First-principles data

Compound; Symmetry; Method; Energy of mixing from CuO and CuS in the P42/mmc structure [meV/atom]
Cu4SO3; I-42m, no. 121; RPA@r2SCAN; 74.13